Computed values

According to PBE, W-site Sc (Sc_W) in a sheet of WTe2 (1/12 substitution) (remark: doubtful) has a net spin magnetization integrated over the cell of 0.500 μ_B and a largest single-site spin moment (m_max) of 0.043 μ_B. According to PBEsol, Pb substituting for Na in Na3OCl (space group Pm-3m) (1 in 24) has a net spin magnetization integrated over the cell of 0.999 μ_B and a largest single-site spin moment (m_max) of 0.256 μ_B. According to r²SCAN, a neutral Sb vacancy in InAlAsSb (space group R3m) (under -1.2% of biaxial strain in the (0001) plane (on the ordered crystal's own axes), 28-atom cell) (remark: doubtful) has a net spin magnetization integrated over the cell of 1 μ_B. At the PBE+D4 level, the neutral F interstitial (F_i) in 2H-CuAlO2 (space group P63/mmc, #194) (calculated in a cell of 32 atoms) shows a net spin magnetization integrated over the cell of 1 μ_B and a largest single-site spin moment (m_max) of 0.248 μ_B. According to r2SCAN+D4, a neutral Bi vacancy (V_Bi) (site 6 of 6) in Bi3TeSe2 (space group P3m1, #156) (calculated in a cell of 36 atoms) has a net spin magnetization integrated over the cell of 0.987 μ_B and a largest single-site spin moment (m_max) of 0.083 μ_B. At the r²SCAN level, a neutral As vacancy (V_As) (site 1 of 6) in GaAl2As3 (space group Cm, #8) (calculated in a cell of 36 atoms) (remark: doubtful: the moment doesn't fit the electron count, so bands are partly filled on this k-mesh) shows a net spin magnetization integrated over the cell of 0.533 μ_B and a largest single-site spin moment (m_max) of 0.086 μ_B. According to PBE, a neutral Sn vacancy (V_Sn) (site 1 of 3) in ordered Sn0.375Ge0.625 (space group P3m1, #156) (calculated in a cell of 32 atoms) (remark: doubtful) has a net spin magnetization integrated over the cell of 0.199 μ_B and a largest single-site spin moment (m_max) of 0.011 μ_B. At the r²SCAN level, the neutral F interstitial (F_i) in ordered Mg0.25Zn0.75O (space group Pm-3m, #221) (calculated in a cell of 32 atoms) shows a net spin magnetization integrated over the cell of 1 μ_B and a largest single-site spin moment (m_max) of 0.478 μ_B. At the AM05 level, Hg substituting for B in calcite-type InBO3 (space group R-3c) (1 in 8) (remark: doubtful: a missing or small moment may come from starting with too little spin, or none) shows a net spin magnetization integrated over the cell of 0.000 μ_B and a largest single-site spin moment (m_max) of 0.000 μ_B. According to PBEsol+D3(BJ), Ba-site La (La_Ba) in Ba2SrO3 (space group P-3m1, #164) (x_La = 25%) (remark: doubtful) has a net spin magnetization integrated over the cell of 0.188 μ_B and a largest single-site spin moment (m_max) of 0.049 μ_B. According to WC, a neutral Sc vacancy (V_Sc) (site 1 of 2) in Sc2In3AlN6 (space group Pm, #6) (calculated in a cell of 24 atoms) (remark: doubtful: the moment doesn't fit the electron count, so bands are partly filled on this k-mesh) has a net spin magnetization integrated over the cell of 2.057 μ_B and a largest single-site spin moment (m_max) of 0.376 μ_B. At the PBE level, a neutral Sb vacancy in PbSb2O6-type SrSb2O6 (space group P-31m) (27-atom cell) shows a net spin magnetization integrated over the cell of 5 μ_B and a largest single-site spin moment (m_max) of 0.574 μ_B. According to LDA, a neutral S-on-Mo antisite (next to 3 S and 3 Se) in Mo2SSe3 (space group P3m1) (under -1% of biaxial strain in the (0001) plane, 24-atom cell) (remark: doubtful) has a net spin magnetization integrated over the cell of 0.497 μ_B and a largest single-site spin moment (m_max) of 0.105 μ_B. According to PBE, Sb substituting for Se (site 1 of 6) in HfZrSnSe6 (space group P3m1) (1 in 24) (remark: doubtful) has a net spin magnetization integrated over the cell of 0.000 μ_B and a largest single-site spin moment (m_max) of 0.000 μ_B. According to PBE, Co-site Al (Al_Co) in TiNbCo4 (space group F-43m, #216) (1/16 substitution) (remark: doubtful) has a net spin magnetization integrated over the cell of 1.375 μ_B. According to PBEsol, a neutral Mg vacancy (V_Mg) (4-fold site) in Mg4ZrTiO8 (space group C2/m, #12) (calculated in a cell of 28 atoms) has a net spin magnetization integrated over the cell of 2 μ_B and a largest single-site spin moment (m_max) of 0.701 μ_B. At the PBE level, S substituting for Br in vacancy-ordered double perovskite K2PtBr6 (space group Fm-3m) (1 in 24) shows a net spin magnetization integrated over the cell of 1 μ_B and a largest single-site spin moment (m_max) of 0.790 μ_B. According to LDA, C-site S (S_C) (site 2 of 2) in Si4CGe3 (space group Pm, #6) (1/4 substitution) (remark: doubtful) has a net spin magnetization integrated over the cell of 0.000 μ_B. At the r2SCAN+D3(BJ)-ATM level, Te-site Sb (Sb_Te) (site 2 of 2) in Cd2Zn3S3Te2 (space group R3m, #160) (1/8 substitution) (remark: doubtful: the moment doesn't fit the electron count, so bands are partly filled on this k-mesh) shows a net spin magnetization integrated over the cell of 0.556 μ_B and a largest single-site spin moment (m_max) of 0.102 μ_B. According to HSE06, a neutral Ga antisite on the Zn site (Ga_Zn) in spinel ZnGa2O4 (calculated in a cell of 28 atoms) (remark: doubtful) has a net spin magnetization integrated over the cell of 0.500 μ_B and a largest single-site spin moment (m_max) of 0.099 μ_B. According to PBEsol, N-site C (C_N) (site 3 of 4) in Y6InAlN8 (space group C2/m, #12) (x_C = 12.5%) has a net spin magnetization integrated over the cell of 0.928 μ_B and a largest single-site spin moment (m_max) of 0.411 μ_B. At the PBE level, Ge-site Al (Al_Ge) (2-fold site) in ordered GeS0.5Te0.5 (space group Pm, #6) ((001) biaxial strain ε∥ = +0.8% (ordered-cell indexing), 1 of 16 sublattice sites) (remark: doubtful: the moment doesn't fit the electron count, so bands are partly filled on this k-mesh) shows a net spin magnetization integrated over the cell of 0.598 μ_B and a largest single-site spin moment (m_max) of 0.069 μ_B. According to TPSS, Ti-site vanadium in LuScTi2O7 (space group C2, #5) (x_V = 25%) has a net spin magnetization integrated over the cell of 1 μ_B and a largest single-site spin moment (m_max) of 0.872 μ_B. At the WC level, a neutral Mn vacancy (V_Mn) in layered perovskite K2MnF4 (calculated in a cell of 28 atoms) (remark: doubtful: the moment doesn't fit the electron count, so bands are partly filled on this k-mesh) shows a net spin magnetization integrated over the cell of 3.705 μ_B and a largest single-site spin moment (m_max) of 4.163 μ_B. At the PBE level, In-site Cd (Cd_In) in a sheet of ordered In0.5Ga0.5Se (1/9 substitution) (remark: doubtful) shows a net spin magnetization integrated over the cell of 0.500 μ_B and a largest single-site spin moment (m_max) of 0.053 μ_B. At the PBEsol level, P-site Si (Si_P) (next to 2 Cd and 2 Ta) in Cd2GaTaP4 (space group Pmm2, #25) (1/16 substitution) shows a net spin magnetization integrated over the cell of 0.925 μ_B and a largest single-site spin moment (m_max) of 0.104 μ_B. According to r²SCAN, a neutral Ge vacancy (V_Ge) (site 1 of 4) in Si3CGe2 (space group P3m1, #156) (calculated in a cell of 36 atoms) has a net spin magnetization integrated over the cell of 0.000 μ_B and a largest single-site spin moment (m_max) of 0.000 μ_B. At the RPBE level, a neutral Ge vacancy (V_Ge) in Ge3N4 (space group I-43d, #220) (calculated in a cell of 28 atoms) shows a net spin magnetization integrated over the cell of 4.001 μ_B and a largest single-site spin moment (m_max) of 0.485 μ_B. According to LDA, S-site As (As_S) in Hf2ZrS2Se4 (space group Cm, #8) (1/6 substitution) (remark: doubtful) has a net spin magnetization integrated over the cell of 0.001 μ_B and a largest single-site spin moment (m_max) of 0.000 μ_B. At the r²SCAN level, O-site N (N_O) (site 3 of 4) in ZnSiO3 (space group Imm2, #44) (1/30 substitution) shows a net spin magnetization integrated over the cell of 1 μ_B and a largest single-site spin moment (m_max) of 0.554 μ_B. According to PBEsol, Se-site N (N_Se) in YSeH (space group P-6m2, #187) (1/8 substitution) (remark: doubtful: the moment doesn't fit the electron count, so bands are partly filled on this k-mesh) has a net spin magnetization integrated over the cell of 0.773 μ_B and a largest single-site spin moment (m_max) of 0.657 μ_B. According to PBE+D3(BJ), a neutral N vacancy (V_N) in willemite-II Si3N4 (calculated in a cell of 28 atoms) has a net spin magnetization integrated over the cell of 1 μ_B and a largest single-site spin moment (m_max) of 0.100 μ_B.